First-principles data

We ran r2SCAN on an O atom (bonded to 1 In and 2 Zn; 1.56 Å from the defect) at interstitial H (charge -1; as a hydroxyl; nearest metals Ga at 2.4 Å, Ga at 2.5 Å, Zn at 2.5 Å, Zn at 2.7 Å and In at 2.9 Å) in reduced-density amorphous InGaZnO₄ (ρ = 5.53 g cm⁻³) (remark: such values missed their lab check; a learned potential made the glass; metals trap two of the electrons, and in HSE06 such forms are almost never as stable as charge +1; includes a lasting rearrangement of the glass) and found that its nuclear quadrupole coupling constant C_Q of ¹⁷O is 3.27 MHz and its quadrupole asymmetry parameter η is 0.69.